DFT-PBEsol predicts that the neutral Te vacancy (next to 3 Cd and 1 Mg) in Mg3Cd3S4Te2 (#8) (relative to the pure elements, supercell of 36 atoms) has a formation enthalpy of 1.63 eV. DFT-HSE06 gives a (0001) slab of TaNb2Co9 (~12 Å thick, indexed on the ordered crystal's axes, outermost Co replaced by Pt) a total magnetic moment per atom of 0.41 μB/atom. MGGAC predicts that Ni substituting for Fe in YFe2SiP (I4mm) (1 in 10) has a DOS near EF (about ±0.4 eV) of 0.491 states/eV per atom. HSEsol gives In2PAs (#187) a DOS near EF (about ±0.2 eV) of 0.275 states/eV per atom and an average Fermi velocity of 8.663 10⁵ m/s. DFT-PBEsol gives a (10-10)-oriented Rh2Ni surface (#164) (4.6 Å thin film) a DOS near EF (about ±0.2 eV) of 1.914 states/eV per atom, a degree of spin polarisation around EF of -18.47 % and a maximum site-projected spin moment of 0.677 μ_B. TASK gives an atomically thin sheet of MoSTe (#44) (layer number N = 1) a conduction band minimum below the vacuum level of 3.77 eV. DFT-r2SCAN gives Co2Ni3Pd3 (#10) a DOS near EF (about ±0.4 eV) of 1.003 states/eV per atom, a degree of spin polarisation around EF of -70.76 % and a maximum site-projected spin moment of 2.035 μ_B. r2SCAN+rVV10 gives Ru7Ir3 (#187) an enthalpy of formation of 0.00 eV/atom. PET-MAD-S 1.6 (machine-learned potential) gives ZnCd2In3P3Se3 (#8) a volume of 26.2 A^3/atom. DFT-HSE06 predicts that a Ba-for-Ra substitution in RaSrHfSnO6 (#216) (on 1 of 4 sublattice sites) (remark: doubtful: it includes the strain energy of another functional's geometry) has a substitution energy of -0.59 eV. GAM gives BaPtSi3 (I4mm) a DOS near EF (about ±0.2 eV) of 0.349 states/eV per atom. rev-vdW-DF2 predicts that a (110)-oriented HfNi8 surface (#139) (10.7 Å thin film) has a calculated VBM–CBM gap of 0.00 eV.